cuprite (Cu2O), (311)-oriented surface, 5.1 Å thin film by HISS → IP 6.53 eV [measured: Cu2O (Pn-3m): ionisation energy 5.15 eV (photoemission threshold)]
Ba3MgGe2 in Ibam, #72, (010)-oriented surface, 15.3 Å thin film by HSE06 → E_vac − E_CBM 1.67 eV
HfZr2SnSe8 in P-3m1, #164, neutral Hf-site vacancy (V_Hf), 48-atom cell, chemical potentials of the pure elements by PET-OMat-S+D3(BJ) (machine-learned potential) (remark: doubtful: the cell, or its vacuum, may be too small for this result) → E_form 6.52 eV
Ca2Pd2Si in Fdd2, #43, Hf-on-Ca substitution (Hf_Ca), 1/12 substitution by r²SCAN → a-axis length 9.823 Å, b lattice parameter 15.19 Å, cell parameter along the c axis 5.539 Å, average distance from the impurity site to the 15 nearest atoms 3.259 Å, relative change in volume per atom -1.683 %
MnRh6Al5 in Cmmm, #65, (010)-oriented surface, 6.3 Å thin film by MACE-MPA-0 (machine-learned potential) → surface energy 1.93 J/m2
Zr2AuAl2 in P4/mbm, #127, (100)-oriented surface, 19.7 Å thin film by rVV10 (remark: doubtful: it includes the strain energy of another functional's geometry) → surface energy 1.88 J/m2
Heusler Rh2NiSn, (110)-oriented surface, 6.5 Å thin film by HSE12 (remark: doubtful: it includes the strain energy of another functional's geometry) → surface energy 0.89 J/m2
In2Sb4Se4Te5, Ge-on-Sb substitution (Ge_Sb) (site 3 of 4) in a sheet, with 25% germanium by r²SCAN → calculated largest gap near EF 0.511 eV, calculated energy of the lowest unoccupied state relative to the highest occupied state 0.000 eV
Mn2AlSi in P4/mmm, #123, Sb-on-Si substitution (Sb_Si), 1/8 substitution by PET-OMat-S (machine-learned potential) → substitution energy E_sub 2.48 eV
Mo3Co2N in P4132, neutral Mo vacancy, 24-atom cell by r²SCAN → density of states within about 0.4 eV of the Fermi energy 0.802 states/eV per atom, spin polarization around the Fermi energy -32.89 %, total magnetic moment per cell 13.09 Bohr magnetons, max. atomic spin moment ms 1.792 Bohr magnetons
Ga3Al2PAs4 in P1, #1, neutral Al-site vacancy (V_Al) (next to 4 As), calculated in a cell of 30 atoms by r²SCAN (remark: doubtful: the moment doesn't fit the electron count, so bands are partly filled on this k-mesh) → total magnetic moment per cell 1.158 Bohr magnetons, max. atomic spin moment ms 0.176 Bohr magnetons
Y4PtAu3 in Pmm2, neutral Y vacancy (next to 5 Au and 2 Pt), 32-atom cell, from the pure elements by PET-OMat-S (machine-learned potential) → E_form 2.81 eV
Ti2Pt3S5Se5 in Cm, #8, 2D form, 1 layer thick by r²SCAN (remark: doubtful) → IP 6.01 eV
Ru4PdSi5 in P4/mmm by PET-OMat-S (machine-learned potential) → E_f -0.51 eV/atom
InAl3As3Sb in P3m1, #156 by PET-OMat-S (machine-learned potential) → K0 55 GPa
Y2PdAs2 in P6_3mc, #186 by PET-OMat-S (machine-learned potential) (remark: without LO-TO splitting) → highest optical phonon frequency at Γ 221 cm^-1